Within MACE-MPA-0 (machine-learned potential), V6OsGe (space group #200) (+1.5% uniaxial deformation along [110]) is found to have a strain-induced change in total energy of 2.102 meV atom⁻¹ and a tension-positive uniaxial stress of 3.362 GPa.
Within PET-MAD-S 1.6 (machine-learned potential), TiNbGe2Si2 (space group C2) (+1% uniaxial strain along [100]) is found to have a strain-induced change in total energy of 1.059 meV atom⁻¹ and a tension-positive uniaxial stress of 2.231 GPa.
Within revPBE, CdHgSTe (space group P3m1) (-0.8% biaxial strain in the (0001) plane) is found to have a strain-induced change in total energy of 0.868 meV atom⁻¹ and an avg. in-plane stress (+ = tension) of -0.518 GPa.
Within SevenNet-0 (machine-learned potential), cotunnite-type lead fluoride (+1% biaxial strain parallel to (010), zero out-of-plane strain) is found to have a strain-induced change in total energy of 0.851 meV atom⁻¹ and an avg. in-plane stress (+ = tension) of 0.783 GPa.
Within MACE-MPA-0 (machine-learned potential), Cu2ScAlO4 (space group #187) (+3% biaxial strain parallel to (11-20), zero out-of-plane strain) is found to have a strain-induced change in total energy of 22.77 meV atom⁻¹ and an avg. in-plane stress (+ = tension) of 9.652 GPa.
CsSnCl2Br perovskite (space group #123) (+3% biaxial strain parallel to (001), zero out-of-plane strain) was studied in DFT-r2SCAN (remark: doubtful), where its strain-induced change in total energy equals 11.37 meV atom⁻¹.
Within DFT-PBEsol, CdZnSSe (space group Pmc21) (+1.2% uniaxial strain along [010]) is found to have a strain-induced change in total energy of 0.579 meV atom⁻¹ and a tension-positive uniaxial stress of 0.754 GPa.
Within GFN1-xTB (tight binding), Ag2ClBr (space group #166) (-1.5% biaxial strain parallel to (0001)) is found to have a strain-induced change in total energy of 0.725 meV atom⁻¹ and an avg. in-plane stress (+ = tension) of -0.324 GPa.
Within DFT-PBEsol, zirconia (space group #29) (-3% biaxial strain parallel to (001), zero out-of-plane strain) is found to have a strain-induced change in total energy of 37.33 meV atom⁻¹ and an avg. in-plane stress (+ = tension) of -18.44 GPa.
KCdSb (space group #129) (+3% biaxial strain parallel to (001), zero out-of-plane strain) was studied in WC (remark: doubtful), where its strain-induced change in total energy equals 11.26 meV atom⁻¹.
Within DFT-PBEsol, In4GaAs3Sb2 (space group #8) (-1.6% biaxial strain parallel to (010)) is found to have a strain-induced change in total energy of 4.811 meV atom⁻¹ and an avg. in-plane stress (+ = tension) of -1.603 GPa.
Within GFN1-xTB (tight binding), Ga5AlAs6 (space group #21) (-2% biaxial strain parallel to (001)) is found to have a strain-induced change in total energy of 5.027 meV atom⁻¹ and an avg. in-plane stress (+ = tension) of -1.793 GPa.
Within PET-OMat-S (machine-learned potential), Co2Ni2Cu (space group R3m) (+0.75% biaxial strain in the (0001) plane) is found to have a strain-induced change in total energy of 1.506 meV atom⁻¹ and an avg. in-plane stress (+ = tension) of 2.876 GPa.
Na2Be3S4 (space group P-6m2) (+2.4% biaxial strain in the (0001) plane) was studied in DFT-PBE, where its strain-induced change in total energy equals 11.45 meV atom⁻¹ and its avg. in-plane stress (+ = tension) equals 3.571 GPa.
Hg4SeTe3 (space group P-43m) (-2.4% uniaxial strain along [111]) was studied in SevenNet-0+D3(BJ) (machine-learned potential), where its strain-induced change in total energy equals -6.549 meV atom⁻¹ and its tension-positive uniaxial stress equals -0.350 GPa.
Co3Pd3In2Bi2 (space group #25) (+1% biaxial strain parallel to (010)) was studied in PET-OMat-S (machine-learned potential), where its strain-induced change in total energy equals 2.251 meV atom⁻¹ and its avg. in-plane stress (+ = tension) equals 1.894 GPa.
orthorhombic ZnGeN2 (space group Pna21) (+4.5% biaxial strain in the (001) plane) was studied in PBE+D3+U, where its strain-induced change in total energy equals 47.53 meV atom⁻¹ and its avg. in-plane stress (+ = tension) equals 14.33 GPa.
Within DFT (LDA), wurtzite SiGe (-1.5% uniaxial deformation along [1-100]) is found to have a strain-induced change in total energy of 2.417 meV atom⁻¹ and a tension-positive uniaxial stress of -2.515 GPa.
Within MACE-MPA-0 (machine-learned potential), MnP-type PdSn (+0.5% biaxial strain parallel to (010)) is found to have a strain-induced change in total energy of 0.140 meV atom⁻¹ and an avg. in-plane stress (+ = tension) of 0.224 GPa.
Within PET-OMat-S (machine-learned potential), Ni8CO (space group P4/mmm) (+3% uniaxial strain along [001], other dimensions held) is found to have a strain-induced change in total energy of 5.214 meV atom⁻¹ and a tension-positive uniaxial stress of 4.863 GPa.
A sheet of WPI (ε_biax = -3% in plane) was studied in MACE-MPA-0 (machine-learned potential), where its strain-induced change in total energy equals 23.45 meV atom⁻¹ and its mean in-plane 2D stress (positive = tensile) equals -3.623 N/m.
Within PBE+D3, antimony telluride (space group #166) (+4.5% uniaxial deformation along [11-20]) is found to have a strain-induced change in total energy of 10.55 meV atom⁻¹ and a tension-positive uniaxial stress of 2.260 GPa.
Within DFT (LDA), Cd6SeSTe4 (space group #143) (+2.4% [1-100] uniaxial strain, lateral dimensions fixed) is found to have a strain-induced change in total energy of 3.389 meV atom⁻¹ and a tension-positive uniaxial stress of 1.647 GPa.
Within SevenNet-0 (machine-learned potential), Ba3Ti2SnO9 (space group Pmm2) (+0.8% uniaxial strain along [100]) is found to have a strain-induced change in total energy of 0.540 meV atom⁻¹ and a tension-positive uniaxial stress of 1.550 GPa.